DFT results

Within r2SCAN on HSE06 geometries, the (Ge_Al + O_N) complex in wurtzite aluminum nitride (charge +1, spin 1/2, about Cs symmetry, nucleus: N with 1 Ge at 1.90 Å and 3 Al at 1.90 to 1.93 Å, 1.9 Å from the atom with the most spin) (remark: this charge is never the stable one) is found to have a quadrupole coupling eQVzz/h of ¹⁴N of 1.79 MHz and a net spin on the atom (in its Voronoi cell) of 0.110 electrons.
The (F_N + P_N) complex in alpha-gallium nitride (charge +1, spin 1/2, about C1 symmetry, nucleus: N with 4 Ga at 1.92 to 1.96 Å, 3.43 Å from the atom with the most spin, mean of 2 alike) was studied in DD-PBE0 on HSE06 geometries (remark: this charge is never the stable one; the sign means little, as η is near 1), where its quadrupole coupling eQVzz/h of ¹⁴N equals 0.32 MHz.
Within r2SCAN on HSE06 geometries, an Os_Si center in β-silicon nitride (charge +1, spin 1/2, about Cs symmetry, nucleus: N with 2 Si at 1.74 to 1.76 Å and 1 Os at 1.84 Å, 1.84 Å from the atom with the most spin) is found to have a quadrupole coupling eQVzz/h of ¹⁴N of 1.28 MHz and a net spin on the atom (in its Voronoi cell) of 0.013 electrons.
The (C_B + Va_N) complex in c-boron nitride (charge +1, spin 1/2, about C3v symmetry, nucleus: N with 1 C at 1.47 Å and 3 B at 1.58 to 1.59 Å, 1.47 Å from the atom with the most spin, mean of 3 alike) was studied in r2SCAN on HSE06 geometries, where its quadrupole coupling eQVzz/h of ¹⁴N equals 2.41 MHz and its net spin on the atom (in its Voronoi cell) equals 0.019 electrons.
Within r2SCAN on HSE06 geometries, the (N_O + Zr_La) complex in A-type lanthanum oxide (charge +3, spin 1/2, on the O site with 4 La at a mean 2.39 Å, about C1 symmetry, nucleus: N with 1 O at 1.36 Å, 1 Zr at 2.25 Å and 3 La at 2.57 to 3.26 Å, part of the defect and with the most spin) is found to have a quadrupole coupling eQVzz/h of ¹⁴N of -6.51 MHz and a net spin on the atom (in its Voronoi cell) of 0.662 electrons.
The (N_O + Si_Hf) complex in HfSiO4 (hafnium silicate) [I4_1/amd] (charge -2, spin 1/2, about C1 symmetry, nucleus: N with 2 Si at 1.65 to 1.68 Å and 1 Hf at 2.15 Å, part of the defect, 1.68 Å from the atom with the most spin) was studied in r2SCAN on HSE06 geometries (remark: the sign means little, as η is near 1), where its quadrupole coupling eQVzz/h of ¹⁴N equals -0.98 MHz.